When monoclinic Bi3ScMo2O12 (C2/c) is calculated with r2SCAN meta-GGA, the highest polar longitudinal frequency is 919 cm-1.
We ran r2SCAN meta-GGA on Ag3InF6 (R-3c) and found that its highest polar longitudinal frequency is 468 cm-1.